Computed values

| Crystal | Space group | System | Functional | Result |
|---|---|---|---|---|
| Cu2Sn3 | P6_3/mmc | (0001) slab, 18.8 Å thick film | HSE | density of states within about 0.2 eV of the Fermi level 0.292 states/eV per atom |
| MgEr2 | I4/mmm | - | GGA-PBEsol | formation energy -0.09 eV/atom |
| Ba2YAg3Bi4 | P-4m2 | neutral point defect V_Ag (5-fold site), 30-atom supercell | GGA-PBEsol | density of states within about 0.4 eV of the Fermi level 0.413 states/eV per atom |
| ZrTiMnRu | F-43m | - | WC | net magnetic moment 0.06 μB/atom |
| InGa3Al2N6 | C2 | C substituting for N (site 1 of 3), 1 in 18 | DSH | calculated gap between filled and empty levels 2.042 eV; net spin moment of the cell 1 μB; largest spin moment on one atom 0.415 μB |
| Ni4Te3SO4 | I4mm | - | GGA-PBEsol | volume 16.2 Å³/atom |
| GaBP2 | P3m1 | neutral B-on-Ga antisite (site 1 of 2), 32-atom cell, from the pure elements | r²SCAN | formation energy 0.03 eV |
| Hg4Sr3ZnO8 | R-3m | - | GGA-PBEsol | mean electron effective mass 0.56 m_e |
| Ge9C | R3m | Si substituting for Ge (site 8 of 9), 1 in 36 | GGA-PBEsol | substitution energy -0.35 eV |
| Ti2NbCo6Al3 | Pmm2 | point defect Mg_Ti (next to 4 Al and 8 Co), sublattice concentration 1/8 | GGA-PBEsol | density of states within about 0.4 eV of the Fermi level 0.695 states/eV per atom |
| Ti2TeSe6 | C2/m | sheet, 2 layers | r2SCAN+D3(BJ)+SOC | electron affinity 5.26 eV |
| lutetium titanate | C2/m | neutral point defect V_O (3-fold site), pure-element reservoirs, 33-atom supercell | HSE | formation energy 6.30 eV |
| AuSbS2 | P-1 | - | r2SCAN+D3(BJ) | lattice constant a 5.438 Å; lattice constant b 6.528 Å; lattice constant c 6.571 Å |
| Fr2AgGaF6 | Fm-3m | point defect Pb_Ga, sublattice concentration 1/4 | GGA-PBEsol | substitution energy 2.42 eV |
| Ga6PAs3Sb2 | C2 | point defect In_Ga (next to 2 As, 1 P and 1 Sb), sublattice concentration 1/24 | GGA-PBEsol | substitution energy 0.29 eV |
| Ge3Si6C | Imm2 | neutral point defect C_Ge (site 2 of 3), 50-atom supercell | BEEF-vdW | density of states within about 0.4 eV of the Fermi level 0.056 states/eV per atom |